DFT results

Task: estimate the harmonic transition-state theory on optB88-vdW//rev-vdW-DF2 result for RuCl2(CO)3* + Zn(C2H5)* → Zn(C2H5)Cl* + RuCl(CO)3* on Ru(0001) (remark: the same calculation in rev-vdW-DF2 missed its lab check on barriers; only an estimate, as no saddle converged; a reactant or product has no intact minimum).
Answer: log10 of the forward rate constant in s⁻¹ (200 °C, per site at unit coverages) 1.8, log10 of the forward rate constant in s⁻¹ (300 °C, per site at unit coverages) 3.6 and log10 of the forward rate constant in s⁻¹ (400 °C, per site at unit coverages) 4.9

Q: What does harmonic transition-state theory on optB88-vdW//rev-vdW-DF2 give for the reaction Rh(C2H4)2(Cp)* + O* → Rh(cyclo[CCHCHCHCH])(C2H4)2* + OH* on Rh(111) precovered with 5.1 O per nm² (cell cross-section 1.57 nm^2) (remark: the same calculation in rev-vdW-DF2 missed its lab check on clean surfaces' barriers; may be too fast, as any rise to the separated fragments isn't counted)?
A: The log10 of the forward rate constant in s⁻¹ (200 °C, per site at unit coverages) is 2.8, the log10 of the forward rate constant in s⁻¹ (300 °C, per site at unit coverages) is 4.5 and the log10 of the forward rate constant in s⁻¹ (400 °C, per site at unit coverages) is 5.7.

Task: estimate the harmonic transition-state theory on r²SCAN+rVV10//rev-vdW-DF2 result for SiBr3Cl(ads) → SiBr3(ads) + Cl(ads) on Si-terminated tetragonal MoSi2(112) (remark: the same calculation in rev-vdW-DF2 missed its lab check on barriers).
Answer: log10 of the forward rate constant in s⁻¹ (200 °C) 4.6, log10 of the forward rate constant in s⁻¹ (300 °C) 6.2, log10 of the forward rate constant in s⁻¹ (400 °C) 7.3, log10 of the backward rate constant in s⁻¹ (300 °C, per site at unit coverages) -8.3 and log10 of the reaction probability per collision from the gas (300 °C) -6.4

Q: What does harmonic transition-state theory on r²SCAN+rVV10//rev-vdW-DF2 give for the reaction Ti(cyclo[CCHCHCHCHCH])(C6H6)* → Ti(C6H6)* + cyclo[CCHCHCHCHCH]* on Si-terminated C49-TiSi2(021) (axes a < c < b) (remark: the same calculation in rev-vdW-DF2 missed its lab check on barriers)?
A: The log10 of the forward rate constant in s⁻¹ (200 °C) is 8.0, the log10 of the forward rate constant in s⁻¹ (300 °C) is 9.0, the log10 of the forward rate constant in s⁻¹ (400 °C) is 9.7 and the log10 of the backward rate constant in s⁻¹ (300 °C, per site at unit coverages) is -1.7.

Task: estimate the harmonic transition-state theory on rev-vdW-DF2 result for the reaction Ni(EtCp)2* + O* → Ni(cyclo[C(CHCH3)CHCHCHCH])(EtCp)* + OH* on Ni(111) (remark: this method missed its lab check on barriers; the barrier may be too low, as DFT didn't follow the whole path).
Answer: log10 of the forward rate constant in s⁻¹ (200 °C, per site at unit coverages) 4.2, log10 of the forward rate constant in s⁻¹ (300 °C, per site at unit coverages) 5.7, log10 of the forward rate constant in s⁻¹ (400 °C, per site at unit coverages) 6.8 and log10 of the backward rate constant in s⁻¹ (300 °C, per site at unit coverages) -7.7

Task: estimate the harmonic transition-state theory on rev-vdW-DF2 result for the reaction MoCp(CO)2(NO)* → MoCp(CO)(NO)* + CO* on Mo(110) precovered with 11.4 O per nm² (1.75 nm² cell) (remark: this method missed its lab check on clean surfaces' barriers; the layer rearranges into a higher form than its reference, and a lower one may exist; the layer has a lower arrangement that the search missed; the barrier may be too high, as the path starts above the reactants' lowest state).
Answer: log10 of the forward rate constant in s⁻¹ (200 °C) 0.4, log10 of the forward rate constant in s⁻¹ (300 °C) 2.4, log10 of the forward rate constant in s⁻¹ (400 °C) 3.9 and log10 of the backward rate constant in s⁻¹ (300 °C, per site at unit coverages) -3.8

Task: estimate the harmonic transition-state theory on rev-vdW-DF2 result for the conversion of adsorbed Co(acac)2 and adsorbed O to adsorbed Co(CH3C(O)CHC(CH2)O)(acac) and adsorbed OH on Co(0001) (acac: acetylacetonate) (remark: this method missed its lab check on barriers; the barrier may be too low, as DFT didn't follow the whole path).
Answer: log10 of the forward rate constant in s⁻¹ (200 °C, per site at unit coverages) 5.3, log10 of the forward rate constant in s⁻¹ (300 °C, per site at unit coverages) 6.5, log10 of the forward rate constant in s⁻¹ (400 °C, per site at unit coverages) 7.4 and log10 of the backward rate constant in s⁻¹ (300 °C, per site at unit coverages) 5.8

Q: What does harmonic transition-state theory on rev-vdW-DF2 give for the reaction Ir(MeCp)(cod)* → Ir(cod)* + (MeCp)* on Ir(111) precovered with 0.6 (MeCp) per nm² (1.61 nm² cell, cod: 1,5-cyclooctadiene) (remark: this method missed its lab check on clean surfaces' barriers; the saddle is mainly another motion than the bond's breaking; may be too fast, as any rise to the separated fragments isn't counted)?
A: The log10 of the forward rate constant in s⁻¹ (200 °C) is 2.5, the log10 of the forward rate constant in s⁻¹ (300 °C) is 4.4 and the log10 of the forward rate constant in s⁻¹ (400 °C) is 5.7.